{"formula": "(101) surface of α-cristobalite SiO2 with a single-silanol density of 4.9 nm⁻²", "case": "I atom (in HHfI2O; bonded to Hf; one of 2 alike) of the adsorbed product of the step O-HfI3* + H2O → O-HfI2(OH)* + HI (earlier: HfI4 binds at O-H and loses I as HI), at a coverage of 0.61/nm²", "xc": "r2SCAN ΔSCF on r2SCAN+rVV10 geometries", "remark": "not checked against measurements; the product may have lower forms", "core-level I 3d5/2 binding-energy shift (relative to I bonded to Hf in gaseous HfI4) [eV]": -0.98, "initial-state part of the I 3d5/2 shift (relative to I bonded to Hf in gaseous HfI4) [eV]": -0.66, "final-state (screening) part of the I 3d5/2 shift (relative to I bonded to Hf in gaseous HfI4) [eV]": -0.32}
{"formula": "H-precovered 4H-SiC(000-1) surface with bilayer steps, bare only where the reaction needs open sites", "case": "reaction C2H2(g) → C2H2* (addition to dangling bonds; one C atom bonds to each site) at an atom of a step's edge and a top atom bonded to it (bare Si and bare C), 2.62 nm² slab cell", "xc": "RPBE//r2SCAN+rVV10", "remark": "r2SCAN+rVV10 missed its lab check on barriers", "activation barrier (from the adsorbed state) [eV]": 0.33, "transition-state energy (relative to the separated reactants) [eV]": 0.44, "reverse barrier [eV]": 2.58, "overall barrier (largest rise from any state to a later one) [eV]": 0.44}
{"formula": "SiMe3(NHSiMe3) adsorbed on Si(100)-(2×1), with one H on each dimer atom", "case": "undissociated, 0.85 molecules/nm²", "xc": "r2SCAN+rVV10", "deformation energy of the surface [eV]": 0.00, "deformation energy of the adsorbate [eV]": 0.00, "interaction energy of the deformed adsorbate and surface [eV]": -0.46, "nonlocal dispersion term of the adsorption energy [eV]": -0.39}
{"formula": "intralayer S interstitial in freestanding monolayer 2H-WS2 under 2% biaxial tensile strain", "xc": "rev-vdW-DF2", "remark": "the same atoms are lower as another defect; such values missed their lab check", "transition level above valence band (+1/0) [eV]": 0.01, "transition level below conduction band (+1/0) [eV]": 1.44, "transition level relative to the vacuum level (+1/0) [eV]": -5.86}
{"formula": "cubic Nb (niobium metal)", "sg": "Im-3m, No. 229", "case": "freestanding 0.47-nm-thick (110)-oriented thin film, at 300 K, for charge transport in the [001] direction in a slab of 2 atomic planes", "xc": "RPBE on rescaled r2SCAN geometries", "remark": "not checked against measurements", "ballistic conductance per width (Fermi level shifted by -0.2 eV) [G₀/nm]": 12.5, "ballistic conductance per width (Fermi level shifted by -0.1 eV) [G₀/nm]": 12.8, "ballistic conductance per width (Fermi level shifted by +0.1 eV) [G₀/nm]": 11.5, "ballistic conductance per width (Fermi level shifted by +0.2 eV) [G₀/nm]": 10.8}
{"formula": "amorphous In-Ga-Zn-O (In:Ga:Zn = 5:1:6)", "case": "Zn atom (bonded to 4 O; 2.27 Å from the defect) at an O vacancy holding two H (charge +2; as one H on metal and a hydroxyl; the missing O was bonded to 1 In and 3 Zn; nearest metals Zn at 1.8 Å, In at 2.0 Å, Zn at 2.4 Å, Zn at 2.4 Å and In at 3.6 Å)", "xc": "LAK on r2SCAN geometries", "remark": "such values missed their lab check; a learned potential made the glass; includes a lasting rearrangement of the glass; the sign means little, as η is near 1", "quadrupole coupling C_Q of ⁶⁷Zn [MHz]": 14.1}
{"formula": "amorphous form of InGaZnO4", "case": "Ga atom (bonded to 5 O at 1.88 to 1.97 Å), pristine, quenched model 7", "xc": "LAK on r2SCAN geometries", "remark": "such values missed their lab check; a learned potential made the glass", "quadrupole coupling C_Q of ⁷¹Ga [MHz]": 15.3}
{"formula": "ZrO2:(Gd,Nb) in the polar Pca2₁ phase, on 12.5% and 12.5% of cation sites respectively", "case": "0 GPa, Zr24Gd4Nb4O64 quasirandom supercell, single configuration", "xc": "r2SCAN+rVV10", "density [g/cm³]": 6.351, "effective polar phonon frequency [cm-1]": 281}
{"formula": "gaseous PdCp⁻", "case": "singlet, rearranged, anion of: (cyclopentadienyl)palladium", "xc": "ωB97X-D3(BJ)", "shortest Pd-C distance [Å]": 2.145}
{"formula": "cubic Au (gold)", "sg": "Fm-3m, No. 225", "case": "suspended 0.56 nm diameter [111]-oriented nanowire, 10 atoms/cell", "xc": "DFT (r2SCAN)", "share of the bulk's bonds lost in the ideal cut (bonds of up to 3.5 Å) [%]": 50, "share of undercoordinated atoms in the ideal cut [%]": 100}
{"formula": "bare (010) surface of NiSi (space group Pnma, b < a and b < c)", "case": "C atom (bonded to 3 H and C; one of 2 alike) of intact adsorbed acetylacetone (enol), at a coverage of 0.89/nm²", "xc": "r2SCAN+rVV10", "remark": "the thin slab distorts; the surface is metastable, as it has a lower form", "bond length C-H [Å]": 1.09, "bond length C-C [Å]": 1.51, "height above the adsorbate-free surface's top heavy atom [Å]": 2.8}
{"formula": "orthorhombic V2B3", "sg": "Cmcm, No. 63", "case": "monocrystalline, zero surface specularity, mean over crystallographic orientations", "xc": "r2SCAN + a Boltzmann size-effect model", "remark": "not checked against measurements; its bulk resistivity comes from a calculation that missed its lab check", "square-wire resistivity at 295 K (5 nm wide) [μΩ cm]": 34.6, "square-wire resistivity at 295 K (10 nm wide) [μΩ cm]": 23.7, "square-wire resistivity at 295 K (20 nm wide) [μΩ cm]": 18.3, "square-wire resistivity at 295 K (50 nm wide) [μΩ cm]": 15.1}
{"formula": "polar orthorhombic (Pca21) ZrO2 with Ca on 9.38% of the cation sites and compensating vacancies on 4.69% of the O sites", "case": "0 GPa, Zr29Ca3O61 quasirandom supercell, single configuration", "xc": "DFT-LDA", "remark": "not checked against measurements; the polar phase is strongly distorted", "mean optical permittivity": 5.26}
{"formula": "bare (110) face of RuAl", "case": "C atom (bonded to 3 H and Si; one of 3 alike) of intact adsorbed SiMe3(OMe), at a coverage of 1.00/nm²", "xc": "r2SCAN ΔSCF on r2SCAN+rVV10 geometries", "remark": "not checked against measurements; at best metastable, as a reacted form is lower; the hole is probably overscreened in this small cell; a charge-transfer final state, so the main line may lie higher", "core-level C 1s binding-energy shift (relative to C bonded to 3 H and Si in gaseous SiMe3(OMe), after adding the adsorbate-free surface's work function) [eV]": 0.28, "final-state (screening) part of the C 1s shift (relative to C bonded to 3 H and Si in gaseous SiMe3(OMe), after adding the adsorbate-free surface's work function) [eV]": -1.14}
{"formula": "amorphous In-Zn oxide (In:Zn = 1:3)", "case": "O atom (bonded to 1 In and 3 Zn; 3.32 Å from the defect) at an O vacancy holding one H (charge -1; as H on metal; the missing O was bonded to 3 In and 1 Zn; nearest metals In at 1.7 Å, Zn at 2.0 Å, Zn at 2.2 Å, Zn at 2.7 Å and Zn at 3.0 Å)", "xc": "DFT (r2SCAN)", "remark": "not checked against measurements; a learned potential made the glass; it may ionize in a larger cell; metals trap two of the electrons, and in HSE06 such forms are almost never as stable as charge +1; without the cell's charged background, about 0.2 eV higher per unit of positive charge; with the core hole its sign may differ", "initial-state O 1s binding-energy shift (relative to its element's mean in the defect-free film) [eV]": -0.34, "initial-state O 1s binding-energy shift (relative to the same atom without the defect) [eV]": 0.01}
{"formula": "the reaction HCOOH* → HCOO* + H* on Ir(111) precovered with 11.6 F per nm²", "case": "1.03 nm² cell", "xc": "harmonic transition-state theory on RPBE//rev-vdW-DF2", "remark": "the barrier may be too high, as the path starts above the reactants' lowest state", "log10 of the forward rate constant in s⁻¹ (200 °C)": 1.2, "log10 of the forward rate constant in s⁻¹ (300 °C)": 3.2, "log10 of the forward rate constant in s⁻¹ (400 °C)": 4.7, "log10 of the backward rate constant in s⁻¹ (300 °C, per site at unit coverages)": 5.5}
{"formula": "beta-Si3N4", "sg": "P63/m", "case": "C on Si's site next to a vacancy of N, charge -2, spin 1/2, on the N site with 3 Si at a mean 1.74 Å, about C1 symmetry, nucleus: Si with 4 N at 1.73 to 1.76 Å, 2.9 Å from the atom with the most spin", "xc": "DD-PBE0 on HSE06 geometries", "net spin on the atom (in its Voronoi cell) [electrons]": 0.016}
{"formula": "(2×1) phase of Cl-covered Si(001)", "case": "neutral Sn atom on Si's site, 2.36 nm² slab cell", "xc": "rev-vdW-DF2//r2SCAN+rVV10", "remark": "r2SCAN+rVV10 missed its lab check", "segregation energy from the ninth atomic layer to the sixth atomic layer (negative if favourable) [eV]": -0.01}
{"formula": "amorphous In-Ga-Zn-O (In:Ga:Zn = 3:1:2)", "case": "O atom (bonded to 2 Ga and 2 Zn; 3.07 Å from the defect) at an O vacancy (charge 0; the missing O was bonded to 2 In and 1 Ga; nearest metals In at 1.7 Å, In at 2.3 Å, Ga at 2.4 Å, Ga at 3.1 Å and Zn at 3.5 Å)", "xc": "DFT (r2SCAN)", "remark": "not checked against measurements; a learned potential made the glass; it may ionize in a larger cell; with the core hole its sign may differ", "initial-state O 1s binding-energy shift (relative to its element's mean in the defect-free film) [eV]": 0.44, "initial-state O 1s binding-energy shift (relative to the same atom without the defect) [eV]": 0.02}
{"formula": "gaseous AlCl", "case": "name: aluminium monochloride", "xc": "r2SCAN-D4//ωB97X-D3(BJ)", "adiabatic ionization energy [eV]": 8.97}
{"formula": "gaseous GeF(dmamp)", "case": "name: (1-dimethylamino-2-methyl-2-propoxo)fluorogermanium", "xc": "PBE0-D3(BJ)//ωB97X-D3(BJ)", "remark": "not checked against measurements; the ion is at best metastable; a dipole-bound anion wouldn't show in this basis", "adiabatic electron affinity (the anion is rearranged) [eV]": -0.09}
{"formula": "amorphous Al2O3 with 7.2 OH per nm²", "case": "HfCl4 adsorbed on a full inhibitor layer of acetylacetone (enol) (bound by Hacac + OH* → C5H7O2* + H2O; 3.6 per nm²), less one molecule per cell,, 1.11 nm² cell", "xc": "r2SCAN+rVV10", "remark": "a better pose may have been missed; one patch of a glass that a learned potential made; the slab has a lower form", "net Bader charge of the adsorbed molecule [e]": -0.11}
{"formula": "planar-constrained hexagonal h-Al0.67Sc0.33N doped with Si on 12.5% of cation sites and charge-balanced by 4.17% cation vacancies", "case": "0 GPa, Al24Sc16Si6N48 quasirandom supercell, single configuration", "xc": "DFT (PBEsol)", "remark": "not checked against measurements", "energy relative to the wurtzite phase [meV per formula unit]": 86.1}
{"formula": "Bi-doped SiGe (F-43m, 2.2×10²⁰ cm⁻³, 0.926% of Ge sites substituted)", "case": "ordered alloy host at its undoped r2SCAN lattice constants, with a periodic neutral impurity array", "xc": "DFT (r2SCAN)", "remark": "not checked against measurements", "mean linear lattice strain if the cell were freed [%]": 0.092, "linear lattice strain per dopant density [Å³]": 4.25, "calculated change in the band gap from the dopants' lattice strain alone [eV]": 0.004}
{"formula": "gas-phase dipolar dissociation e⁻ + Fe(C2H4)(CO)4 → Fe(C2H4)(CO)3⁻ + CO⁺ + e⁻", "xc": "ωB97M-V//ωB97X-D3(BJ)", "remark": "not checked against measurements; the double hybrid and the other functionals disagree", "thermochemical threshold energy at 0 K [eV]": 13.70}
{"formula": "gas-phase dissociative electron attachment e⁻ + ZnMe2(PH3) → ZnMe(PH3) + CH3⁻", "xc": "ωB97M-V//ωB97X-D3(BJ)", "remark": "not checked against measurements", "thermochemical threshold energy at 0 K [eV]": 3.14}
{"formula": "gas-phase dissociative electron attachment e⁻ + SiF3(NMe2) → SiF3⁻ + NMe2", "xc": "CCSD(T)//ωB97X-D3(BJ)", "remark": "not checked against measurements", "thermochemical threshold energy at 0 K [eV]": 2.21}
{"formula": "cubic AlPt", "sg": "P213, No. 198", "case": "Al_Pt", "xc": "PBEsol + defect scattering theory", "remark": "not checked against measurements; only the initial slope, as a whole at.% may add far less; may not be converged with the cell's size", "residual resistivity in the dilute limit [μΩ cm per at.%]": 52.4}
{"formula": "Sr3Ti2O7 in the Ruddlesden-Popper structure with 1 substitutional Ca on the Sr sublattice per 2-formula-unit cell", "case": "fully relaxed, space group P1", "xc": "r2SCAN+rVV10", "remark": "not checked against measurements", "effective coordination number of Ca": 7.3, "largest displacement of Ca from its ideal site [Å]": 0.16, "mean bond length of Ti [Å]": 1.950, "shortest bond of Ti [Å]": 1.908, "effective coordination number of Ti": 6, "largest displacement of Ti from its ideal site [Å]": 0.08}
{"formula": "isolated neutral B–Na atom pair", "case": "lowest state found, φ defined by V(r) = (Z_1Z_2e²/4πε_0r)φ(r)", "xc": "scalar-relativistic r2SCAN", "remark": "not checked against measurements", "screening function (2 Å apart)": -0.00104, "screening function (2.2 Å apart)": -0.00254}
{"formula": "zinc-blende gallium(III) arsenide", "sg": "F-43m, No. 216", "case": "Zn_Ga, charge state -1", "xc": "DFT (r2SCAN)", "Bader charge of As (mean over 4 atoms 2.4 Å from the defect's centre) [e]": -0.68, "Bader charge of Ga (mean over 12 atoms 4.0 Å from the defect's centre) [e]": 0.66}
{"formula": "CH2CHCH2* → CH2CH* + CH2* step on the Ni-terminated (100) facet of δ-Ni2Si, indexed with b < a < c", "xc": "optB88-vdW//rev-vdW-DF2", "remark": "the same calculation in rev-vdW-DF2 missed its lab check", "activation barrier from the adsorbed reactant [eV]": 1.28}